First-principles data

r²SCAN+rVV10 with HSE06 band edges gives the NbSe2/ML MoSSe (Se side down) contact (remark: this method failed a lab check: a barrier's change between two contacts, against spectra) an electron barrier of 1.73 eV and a hole barrier of 0.213 eV.

r²SCAN+rVV10 with HSE06 band edges gives Al(100) (Fm-3m) deposited on Al2O3(100) (C2/m) (remark: this method failed a lab check: a barrier's change between two metals on one substrate) an electron barrier of 2.27 eV and a hole barrier of 4.37 eV. As measured, Al on Al2O3 has a Schottky barrier for electrons of 1.42 eV (film, lower-barrier electrode of Al-Al2O3-Al tunnel structure, oxide 20-40 A, under bias, no image-force correction, internal photoemission).

r²SCAN+rVV10 with HSE06 band edges predicts that Al(100) (Fm-3m) deposited on CaPtO3(011) (Cmcm) (remark: this method failed a lab check: a barrier's change between two metals on one substrate) has an electron barrier of 1.57 eV and a hole barrier of 1.54 eV.

r²SCAN with HSE06 band edges gives the W/Ge(110) interface an electron barrier of 0.488 eV and a hole barrier of 0.165 eV. In experiments on W on Ge, the Schottky barrier for electrons is 0.48 eV (300 K, n-type).

r²SCAN+rVV10 with HSE06 band edges predicts that P4/nmm ZrSiS(001) on P42/nmc ZrO2(001) (remark: this method failed a lab check: a barrier's change between two metals on one substrate) has an electron barrier of 1.18 eV and a hole barrier of 4.51 eV.

r²SCAN+rVV10 with HSE06 band edges predicts that FeCo(110) (Pm-3m) deposited on Si3N4(10-10) (P31c) (remark: this method failed a lab check: a barrier's change between two metals on one substrate) has an electron barrier of 4.24 eV and a hole barrier of 1.90 eV.

r²SCAN+rVV10 with HSE06 band edges gives LuS(100) (Fm-3m) deposited on SrTiO3(100) (Pm-3m) (remark: this method failed a lab check: a barrier's change between two metals on one substrate) an electron barrier of 0.0345 eV and a hole barrier of 3.30 eV.

r²SCAN+rVV10 with HSE06 band edges gives HfGe2(001) (Cmcm) deposited on InF3(01-12) (R-3c) (remark: this method failed a lab check: a barrier's change between two metals on one substrate) an electron barrier of 0.557 eV and a hole barrier of 5.88 eV.

r²SCAN+rVV10 with HSE06 band edges predicts that TiIr3(100) (Pm-3m) deposited on BaZrO3(100) (Pm-3m) (remark: this method failed a lab check: a barrier's change between two metals on one substrate) has an electron barrier of 0.867 eV and a hole barrier of 3.81 eV.

r²SCAN with hybrid band edges predicts that the interface between amorphous Er0.6Sr0.4O1.3 and GaN (remark: a learned potential made the glass; this method failed a lab check: barrier for electrons; 4f levels left out) has an electron barrier of 1.44 eV.

r²SCAN+rVV10 with HSE06 band edges gives SmRh(111) (Pm-3m) deposited on AlSb(111)B (F-43m), fit 2 (remark: this method failed a lab check: a barrier's change between two metals on one substrate; 4f levels left out) an electron barrier of 0.981 eV and a hole barrier of 0.573 eV.

r²SCAN+rVV10 with HSE06 band edges gives NbAs2(20-1) (C2/m) deposited on C(110) (Fd-3m) (remark: this method failed a lab check: a barrier's change between two metals on one substrate) an electron barrier of 4.00 eV and a hole barrier of 1.30 eV.

r²SCAN+rVV10 with HSE06 band edges gives Fm-3m Al(110) on Pm-3m BaSnO3(110), fit 4 (remark: this method failed a lab check: a barrier's change between two metals on one substrate) an electron barrier of -0.624 eV and a hole barrier of 3.21 eV.

r²SCAN+rVV10 with HSE06 band edges predicts that I41md TaAs(001) on F-43m GaP(100) (remark: this method failed a lab check: a barrier's change between two metals on one substrate) has an electron barrier of 1.61 eV and a hole barrier of 0.607 eV.

r²SCAN+rVV10 with HSE06 band edges predicts that Pt(100) (Fm-3m) deposited on TlCl(110) (Pm-3m), fit 3 (remark: this method failed a lab check: a barrier's change between two metals on one substrate) has an electron barrier of 0.685 eV and a hole barrier of 1.58 eV.

r²SCAN+rVV10 with HSE06 band edges predicts that Hf2Si(001) (I4/mcm) deposited on CaS(100) (Fm-3m) (remark: this method failed a lab check: a barrier's change between two metals on one substrate) has an electron barrier of 0.124 eV and a hole barrier of 3.27 eV.

r²SCAN+rVV10 with HSE06 band edges gives PrCd(100) (Pm-3m) deposited on NaCl(100) (Fm-3m) (remark: this method failed a lab check: a barrier's change between two metals on one substrate; 4f levels left out) an electron barrier of 0.720 eV and a hole barrier of 5.97 eV.

r²SCAN+rVV10 with HSE06 band edges gives the Pt(100)/ML MoSSe (S side down) contact (remark: this method failed a lab check: a barrier's change between two contacts, against spectra) an electron barrier of 0.790 eV and a hole barrier of 1.16 eV.

r²SCAN+rVV10 with HSE06 band edges gives TaN(100) (Fm-3m) deposited on LiOH(001) (P4/nmm) (remark: this method failed a lab check: a barrier's change between two metals on one substrate) an electron barrier of 1.12 eV and a hole barrier of 5.07 eV.

r²SCAN+rVV10 with HSE06 band edges predicts that Al(111) (Fm-3m) deposited on AlGaN2(100) (Pmc21) [wurtzite (11-20)] (remark: this method failed a lab check: a barrier's change between two metals on one substrate) has an electron barrier of 1.67 eV and a hole barrier of 2.72 eV.

r²SCAN+rVV10 with HSE06 band edges gives LaSn3(110) (Pm-3m) deposited on WS2(0001) (P63/mmc) (remark: this method failed a lab check: a barrier's change between two metals on one substrate) an electron barrier of 0.390 eV and a hole barrier of 1.11 eV.

r²SCAN+rVV10 with HSE06 band edges predicts that Pm-3m TbHg(100) on 4H SiC(11-20) (remark: this method failed a lab check: a barrier's change between two metals on one substrate; 4f levels left out) has an electron barrier of 1.97 eV and a hole barrier of 1.17 eV.

r²SCAN+rVV10 with HSE06 band edges predicts that YB12(110) (Fm-3m) deposited on ZnS(110) (F-43m) (remark: this method failed a lab check: a barrier's change between two metals on one substrate) has an electron barrier of 0.534 eV and a hole barrier of 2.87 eV.

r²SCAN+rVV10 with HSE06 band edges gives Fe(110)/HfGeO4(001) (scheelite type) an electron barrier of 1.92 eV.

r²SCAN+rVV10 with HSE06 band edges gives Nb2AlC(10-10) (P63/mmc) deposited on Fe3Al2Si3(001) (P-1) (remark: this method failed a lab check: a barrier's change between two metals on one substrate) an electron barrier of 0.793 eV and a hole barrier of 0.211 eV.

r²SCAN with HSE06 band edges predicts that Lu on InGaP2(001) (remark: this method failed a lab check: a barrier's change between two contacts on one III–V crystal; this method failed a lab check: a barrier's change between two nitrides or other such compounds on Si or Ge) has an electron barrier of 0.463 eV and a hole barrier of 1.27 eV.

r²SCAN+rVV10 with HSE06 band edges gives In(110) (I4/mmm) deposited on SrMg2Bi2(10-11) (P-3m1) (remark: this method failed a lab check: a barrier's change between two metals on one substrate) an electron barrier of 0.712 eV.

r²SCAN+rVV10 with HSE06 band edges predicts that Ni3P(110) (I-4) deposited on BaZrO3(100) (Pm-3m) (remark: this method failed a lab check: a barrier's change between two metals on one substrate) has an electron barrier of 1.46 eV and a hole barrier of 3.22 eV.

r²SCAN+rVV10 with HSE06 band edges predicts that Ac(100) (Fm-3m) deposited on LiCl(100) (Fm-3m) (remark: this method failed a lab check: a barrier's change between two metals on one substrate) has an electron barrier of 1.91 eV and a hole barrier of 5.98 eV.

r²SCAN+rVV10 with HSE06 band edges predicts that CuAu(101)/HfO2(100) (polar orthorhombic hafnia structure) has an electron barrier of 1.94 eV.

r²SCAN+rVV10 with HSE06 band edges gives I4/mmm In(101) on Fm-3m PbF2(111), fit 3 (remark: this method failed a lab check: a barrier's change between two metals on one substrate) an electron barrier of 1.55 eV and a hole barrier of 3.88 eV.

r²SCAN+rVV10 with HSE06 band edges gives HfN(100) (Fm-3m) deposited on MgO(100) (Fm-3m), fit 2 (remark: this method failed a lab check: a barrier's change between two metals on one substrate) an electron barrier of 1.67 eV and a hole barrier of 5.02 eV.